Formula  System  Functional  Remark  Zn 1s binding energy shift without final-state effects, relative to the Zn average in the defect-free film [eV]  Initial-state contribution to the Zn 1s binding energy shift, referenced to the same atom with no defect present [eV]
InGaZnO4 in a low-density amorphous state at 5.24 g/cm³  Zn atom (bonded to 4 O; 3.56 Å from the defect) at interstitial H (charge +1; as a hydroxyl; nearest metals In at 2.6 Å, Zn at 2.6 Å, Ga at 2.7 Å, In at 2.8 Å and Zn at 2.8 Å)  r2SCAN meta-GGA  not checked against measurements; a learned potential made the glass; without the cell's charged background, about 0.2 eV higher per unit of positive charge; with the core hole its sign may differ  -0.34  0.04